Crystal & Space group & Method & Mean bond length between the Rb site and its 8 nearest neighbours [Å] \\
\hline
RbP2BiSe6 & P21 & DFT (PBE) & 3.717 \\